Calculated properties

Within SevenNet-0 (machine-learned potential), Bi3AlO6 (space group R3) is found to have a lowest q = 0 optical phonon frequency ν$_{opt}$ (minus sign if imaginary) of 71.98 cm-1. BaAg$_{2}$Se$_{2}$ (space group I4/mmm) was studied in PBE+D4, where its lowest q = 0 optical phonon frequency ν$_{opt}$ (minus sign if imaginary) equals 51.62 cm-1. Within DFT-PBEsol, γ-titanium aluminide (6 GPa) is found to have a lowest q = 0 optical phonon frequency ν$_{opt}$ (minus sign if imaginary) of 289.2 cm-1. Within DFT-PBEsol, GeSi3C4 (space group P3m1) (-0.5% biaxial strain in the (0001) plane) is found to have a lowest q = 0 optical phonon frequency ν$_{opt}$ (minus sign if imaginary) of 146.1 cm-1 and a ⟨ε$_{∞}$⟩ of 7.349. Sc$_{2}$InN$_{3}$ (space group P-3m1) was studied in DFT-PBEsol, where its lowest q = 0 optical phonon frequency ν$_{opt}$ (minus sign if imaginary) equals 119.5 cm-1. Ag$_{2}$Cd (space group I4/mmm) (+1.5% equibiaxial strain in (001)) was studied in DFT-PBEsol, where its lowest q = 0 optical phonon frequency ν$_{opt}$ (minus sign if imaginary) equals 122.3 cm-1. SiGe (space group P-6m2) (ε_[11-20] = +2%, uniaxial) was studied in PET-OMat-S (machine-learned potential), where its lowest q = 0 optical phonon frequency ν$_{opt}$ (minus sign if imaginary) equals 74.68 cm-1. Within DFT-r2SCAN, Pb$_{2}$HfTiO$_{6}$ (space group I4mm) is found to have a lowest q = 0 optical phonon frequency ν$_{opt}$ (minus sign if imaginary) of -27.31 cm-1, a ⟨ε$_{∞}$⟩ of 6.051, a static refractive index n(0) averaged over directions of 2.460 and a linear birefringence (e-ray index minus o-ray index) of -0.051. LiCd$_{7}$ (space group P-6m2) was studied in MACE-MPA-0 (machine-learned potential), where its lowest q = 0 optical phonon frequency ν$_{opt}$ (minus sign if imaginary) equals 15.75 cm-1. TaNbP2 (space group Imm2) (+3% biaxial strain in the (100) plane) was studied in PET-OMat-S+D3(BJ) (machine-learned potential), where its lowest q = 0 optical phonon frequency ν$_{opt}$ (minus sign if imaginary) equals 157.7 cm-1. Within SevenNet-0 (machine-learned potential), KLaZr$_{2}$O$_{6}$ (space group Amm2) is found to have a lowest q = 0 optical phonon frequency ν$_{opt}$ (minus sign if imaginary) of -28.32 cm-1. Within SevenNet-0 (machine-learned potential), Pb$_{3}$GeS$_{4}$ (space group P4/mmm) is found to have a lowest q = 0 optical phonon frequency ν$_{opt}$ (minus sign if imaginary) of -184.3 cm-1. lonsdaleite germanium (ε_[11-20] = -2.25%, uniaxial) was studied in Tersoff (force field), where its lowest q = 0 optical phonon frequency ν$_{opt}$ (minus sign if imaginary) equals 111.6 cm-1. A two-dimensional crystal of tungsten diselenide (biaxially strained in plane by -0.5%) was studied in Stillinger-Weber (force field), where its lowest q = 0 optical phonon frequency ν$_{opt}$ (minus sign if imaginary) equals 173.6 cm-1. Within rigid-ion Morse (force field), Zn$_{2}$ZrTiO$_{6}$ (space group R3) is found to have a lowest q = 0 optical phonon frequency ν$_{opt}$ (minus sign if imaginary) of 136.0 cm-1. Within PET-OMAD-S (machine-learned potential), Pt3Cd3Zn2 (space group Pmm2) is found to have a lowest q = 0 optical phonon frequency ν$_{opt}$ (minus sign if imaginary) of 58.19 cm-1. PbHgSTe (space group Pmm2) was studied in DFT (LDA), where its lowest q = 0 optical phonon frequency ν$_{opt}$ (minus sign if imaginary) equals 36.02 cm-1. Within MACE-MPA-0 (machine-learned potential), Nb2Pt3Co3 (space group P-4m2) is found to have a lowest q = 0 optical phonon frequency ν$_{opt}$ (minus sign if imaginary) of 95.80 cm-1. Fe$_{2}$CoNiB$_{2}$ (space group Cm) was studied in SevenNet-0 (machine-learned potential), where its lowest q = 0 optical phonon frequency ν$_{opt}$ (minus sign if imaginary) equals 144.3 cm-1. Within MACE-MPA-0 (machine-learned potential), Mg3CO (space group Cmme) is found to have a lowest q = 0 optical phonon frequency ν$_{opt}$ (minus sign if imaginary) of -68.53 cm-1. zinc metastannate (space group C2/m) was studied in SevenNet-0 (machine-learned potential), where its lowest q = 0 optical phonon frequency ν$_{opt}$ (minus sign if imaginary) equals 69.58 cm-1. IrRh (space group P4/mmm) (-0.75% biaxial strain in the (001) plane) was studied in DFT-PBE, where its lowest q = 0 optical phonon frequency ν$_{opt}$ (minus sign if imaginary) equals 163.2 cm-1. A two-dimensional crystal of Mo$_{2}$Se$_{3}$S was studied in Stillinger-Weber (force field), where its lowest q = 0 optical phonon frequency ν$_{opt}$ (minus sign if imaginary) equals 124.0 cm-1. Within RPBE, CoRuSn$_{4}$ (space group P4/mmm) is found to have a lowest q = 0 optical phonon frequency ν$_{opt}$ (minus sign if imaginary) of 74.10 cm-1. MgHgS$_{2}$ (space group P4/mmm) was studied in PET-MAD-S 1.6 (machine-learned potential), where its lowest q = 0 optical phonon frequency ν$_{opt}$ (minus sign if imaginary) equals 76.64 cm-1. HgZnSe$_{2}$ (space group P6$_{3}$mc) was studied in Stillinger-Weber (force field), where its lowest q = 0 optical phonon frequency ν$_{opt}$ (minus sign if imaginary) equals 31.10 cm-1. SnSiGe$_{2}$ (space group P3m1) (ε_[11-20] = +2.4%, uniaxial) was studied in GFN1-xTB (tight binding), where its lowest q = 0 optical phonon frequency ν$_{opt}$ (minus sign if imaginary) equals 29.66 cm-1. Within r2SCAN+rVV10, WMoTe$_{4}$ (space group P-6m2) (6 GPa) is found to have a lowest q = 0 optical phonon frequency ν$_{opt}$ (minus sign if imaginary) of 37.27 cm-1. Ta6PtAl (space group Pm-3) was studied in PET-OMAD-S (machine-learned potential), where its lowest q = 0 optical phonon frequency ν$_{opt}$ (minus sign if imaginary) equals 95.01 cm-1. Within DFT (LDA), GeSi$_{5}$ (space group P3m1) is found to have a lowest q = 0 optical phonon frequency ν$_{opt}$ (minus sign if imaginary) of 60.18 cm-1. TlNaI$_{2}$ (space group P4/mmm) (using the TlInI$_{2}$ cell parameters) was studied in MACE-MPA-0 (machine-learned potential), where its lowest q = 0 optical phonon frequency ν$_{opt}$ (minus sign if imaginary) equals -46.24 cm-1. Within DFT-PBE, ScGaO3 (space group R32) (+2.4% biaxial strain in the (0001) plane, other dimensions held) is found to have a lowest q = 0 optical phonon frequency ν$_{opt}$ (minus sign if imaginary) of 136.5 cm-1.